DFT results

Within PW6B95-D3(BJ)//ωB97X-D3(BJ), the gas-phase oxygen transfer Pt(CH3)2(CO) + N2O → PtO(CH3)2(CO) + N2 (remark: the same calculation in ωB97M-V missed its lab check on activation energies; a lower saddle may exist; a far lower saddle may exist) is found to have an activation enthalpy at 298 K (from separated reactants, singlet path) of 145.3 kJ/mol.
Within r2SCAN+rVV10, the reaction O-H* + ZnCl2 → O-ZnCl* + HCl (first ligand exchange) on hydroxylated monoclinic HfO₂(1̄11) surface bearing 2.3 terminal OH and 2.3 bridging OH per nm² (cell area 1.31 nm²) is found to have a highest occupied level of the slab (before the step, relative to vacuum) of -7.02 eV, a lowest unoccupied level of the slab (before the step, relative to vacuum) of -2.18 eV and a change in the cell's outward dipole (at the transition state, from the surface before the step) of -0.04 e Å.
Within ωB97X-D3(BJ), the ligand redistribution WO(C₂H₅)F₃(g) + Zn(C₂H₅)₂(g) → WO(C₂H₅)₂F₂(g) + Zn(C₂H₅)F(g) is found to have a reaction entropy at 298 K and 1 bar of -16.9 J/(mol K) and a zero-point contribution to the reaction enthalpy of 1.4 kJ/mol.
Those unreacted Ge-H bonds that were held in place (9 per cell) around the step SiH2Cl2(g) → SiHCl2* + H* (at two bonded surface atoms (bare Ge and bare Ge)) on otherwise H-passivated (110) surface of Ge (1.4 nm² surface cell) was studied in finite-field PBEsol (remark: not checked against measurements; each bond is taken as a local mode), where its summed infrared intensity of their stretches (before the step, field normal to the surface) equals 133 km/mol.
Within hybrid DFT (HSE06), Zn on Ge's site in rutile GeO2 in P42/mnm (charge +1, spin 3/2, about C2h symmetry, nucleus: Zn with 6 O at 1.95 to 2.06 Å, part of the defect, 2.06 Å from the atom with the most spin) is found to have a quadrupole coupling eQVzz/h of ⁶⁷Zn of -19.5 MHz, a field-gradient asymmetry η of 0.75, a net spin on the atom (in its Voronoi cell) of 0.168 electrons, a net s spin on the atom (in its PAW sphere) of -0.021 electrons, a net p spin on the atom (in its PAW sphere) of -0.026 electrons and a net d spin on the atom (in its PAW sphere) of 0.210 electrons.
Within r2SCAN on r2SCAN+rVV10 geometries, a C atom (in CHO2; bonded to H and 2 O) of reacted HCOOH (split into CHO2 (on Zn) and H (on O)) on hydroxylated wurtzite-phase ZnO(101̄0) carrying 3.0 terminal and 3.0 bridging OH with 3.0 co-adsorbed H₂O per nm² (surface coverage 0.75 nm⁻²) (remark: other products may be lower) is found to have a Bader charge of C (ground state) of 1.68 e.
Within PBEsol ΔSCF on r2SCAN+rVV10 geometries, an N atom (in a molecule with no bond to the surface; bonded to 2 C) of intact adsorbed 1,2,4-triazole on hydroxylated α-Al₂O₃(0001) termination with 15.3 μ-OH/nm² (surface coverage 0.73 nm⁻²) (remark: not checked against measurements) is found to have a core-level N 1s binding-energy shift (relative to N bonded to 2 C in gaseous triazole) of -1.40 eV.
Hf_Si-Mg_Si in alpha-quartz SiO₂ (charge -1, spin 1/2, about C1 symmetry, nucleus: Si with 4 O at 1.61 to 1.65 Å, 4.15 Å from the atom with the most spin) was studied in PBEsol on HSE06 geometries (remark: HSE06, which gave the structure, may spread the hole too far; the isotropic part lacks core polarization), where its isotropic ²⁹Si hyperfine coupling a equals 1.07 MHz and its axial ²⁹Si hyperfine coupling b (A∥ = a + 2b) equals -0.19 MHz.
Within RPBE ΔSCF on r2SCAN+rVV10 geometries, a surface Ti atom (bonded to 7 Si, and to 5 C of the adsorbate; 0.5 Å above the adsorbate-free surface's top heavy atom) beside reacted HfCp(NMe2)3 (split into C6H18HfN3 (on Si and Ti) and C5H5 (on Ti)) on clean C54-TiSi₂(001) (surface coverage 0.64 nm⁻²) (remark: its lab check passed, but had no case like this; the thin slab distorts; the surface is metastable, as it has a lower form; other products may be lower) is found to have a core-level Ti 2p3/2 binding-energy shift (relative to the substrate's own line) of 0.79 eV.
Within ωB97M-V//ωB97X-D3(BJ), the gas-phase dissociative electron attachment e⁻ + BMe2(tBu) → BMe2⁻ + tBu (remark: not checked against measurements) is found to have a thermochemical threshold energy at 0 K of 3.97 eV.
Within optB88-vdW//rev-vdW-DF2, the reaction Si2H6* → SiH3SiH2* + H* on Si-terminated NiSi2(111) precovered with 5.2 CH2CHCH2 per nm² (1.15 nm² cell) (remark: the same calculation in rev-vdW-DF2 missed its lab check on clean surfaces' barriers; the surface itself rearranges; the layer rearranges into a higher form than its reference, and a lower one may exist; the layer has a lower arrangement that the search missed; counts from the reactant's rearranged layer; the search may have missed a lower arrangement of the layer) is found to have a reverse activation barrier from the separately adsorbed products of 1.81 eV.
Within rev-vdW-DF2, Al(C₂H₅)F on Al/Ru-terminated RuAl(110) is found to have a net Bader charge on the adsorbate of 0.63 e, a work function change on adsorption (one adsorbate per 1.01 nm²) of 0.13 eV and a highest harmonic wavenumber of the adsorbate of 2975 cm-1.
Within rev-vdW-DF2, WSe₂ 5-layer stack, stacking order AbA CaC AbA CaC AcA (bottom to top) (stacking listed bottom to top, anions in uppercase) (remark: not checked against measurements; sensitive to the choice of valence shells) is found to have an interlayer binding energy (per interface) of 22.63 meV/Å².
Bi_Se in α-As₂Se₃ (at the 4e position coordinated by 2 As atoms, mean bond length 2.45 Å, using elemental reservoirs) was studied in rev-vdW-DF2 with HSE06 band edges (remark: not converged with the cell's size; not checked against measurements), where its formation energy with Fermi level in mid gap equals 0.96 eV and its most stable charge with Fermi level in mid gap equals 0.00 e.
SiMe4 adsorbed on fluorinated rutile TiO2(110), with 5.2 terminal F and 5.2 bridging F per nm² (0.87 intact molecules per nm²) was studied in ωB97M-V//r2SCAN+rVV10 (remark: not checked against measurements; depends on the slab's thickness; the surface is metastable, as it has a lower form), where its adsorption energy (negative if bound) equals -0.38 eV.
La on Mo's site in MoN in Pnma was studied in RPBE on r2SCAN geometries (remark: not checked against measurements; the perfect host can distort, which makes this less sure), where its solution energy (against bulk La and bulk Mo) equals 1.60 eV.
the gas-phase ion-pair formation e⁻ + Se(NH2)(NEt2) → Se(NH2)⁻ + NEt2⁺ (rearranged) + e⁻ was studied in ωB97M-V//ωB97X-D3(BJ) (remark: not checked against measurements), where its thermochemical threshold energy at 0 K equals 5.66 eV.
Be-Sn co-doped wurtzite GaN with 4.17% Be and 4.17% Sn on the cation sites (zero stress, single Ga₄₄Be₂Sn₂N₄₈ SQS, homogeneous polarization switching via the nonpolar h-BN-like phase) was studied in HSE06 on r2SCAN+rVV10 geometries, where its calculated band gap (at the transition state) equals 2.56 eV.
An O atom (bonded to 2 Ga and 1 Zn; 3.62 Å from the defect) at an O vacancy holding one H (charge -1; as H on metal; the missing O was bonded to 2 Ga and 1 Zn; nearest metals Ga at 1.7 Å, Zn at 2.0 Å, Ga at 2.5 Å, Zn at 3.0 Å and Ga at 3.1 Å) in amorphous gallium zinc oxide with an atomic Ga:Zn ratio of 2:1 was studied in HSE06 on r2SCAN geometries (remark: such values missed their lab check; a learned potential made the glass; metals trap two of the electrons), where its quadrupole coupling C_Q of ¹⁷O equals 6.49 MHz.
Within ωB97M-V/SMD//B3LYP-D4, the wet chemical oxidation of the Si-Si bond of Si(SiH₃)(OH)₂-SiH₃ (Si cluster model) with aqueous H₂SO₅ (3 additional explicit water molecules, 1 M preassociated etchant, single-step oxidation) (remark: this method missed its lab check) is found to have a gas-phase electronic part of the Gibbs energy barrier at 25 °C of -24.3 kJ/mol, a continuum solvation part of the Gibbs energy barrier at 25 °C of 64.4 kJ/mol, a zero-point part of the Gibbs energy barrier at 25 °C of -0.9 kJ/mol and a thermal enthalpy part of the Gibbs energy barrier at 25 °C of -0.8 kJ/mol.
Within r2SCAN+rVV10//rev-vdW-DF2, Co(tmeda)Cl₂* + SiCl₃* → Co(tmeda)Cl* + SiCl₄* on Co/Si-terminated CoSi₂(110) (tmeda: tetramethylethylenediamine) (remark: this method puts whole depositions too far uphill) is found to have a reaction energy (each species adsorbed separately) of 0.38 eV.
Within r2SCAN+rVV10//rev-vdW-DF2, CH₃CH₂OH* → CH₂CH₂OH* + H* on Ru(0001) with 1.3 2,4-dimethylpentadienyl ligands per nm² preadsorbed (1.59 nm² cell, dmpd: 2,4-dimethylpentadienyl) (remark: the same calculation in rev-vdW-DF2 missed its lab check on clean surfaces' barriers) is found to have an activation barrier from the adsorbed reactant of 0.62 eV and a reverse activation barrier from the separately adsorbed products of 0.85 eV.
interstitially incorporated Re in amorphous Ta₄₀W₃₅Si₂₅ (starting positions at the largest voids, after relaxation, mean over sites) was studied in DFT (r2SCAN) (remark: this method missed its lab check; a learned potential made the glass; some hops end in hardly any well; other atoms move most in some hops; the glass settled further at some sites; single hops understate the barrier to diffusion), where its barrier of the easiest single hop equals 1.30 eV and its solution energy at the easiest hop's saddle (against bulk Re) equals 2.06 eV.
Within PBEsol (partly with r2SCAN force constants) + T-matrix and Boltzmann transport, interstitial Pt in zinc-blende GeSi in F-43m (ordered model, neutral, 1e20 defects/cm³) (remark: the same calculation in r2SCAN missed its lab check; may not be converged in the phonon mesh; from a small supercell, whose images affect the defect strongly; the real, disordered material conducts heat much less well; rough, as an atom is too loosely held to be harmonic) is found to have a reduction of the lattice thermal conductivity at 300 K of 76 % and an added thermal resistivity at 300 K of 29 m K/kW.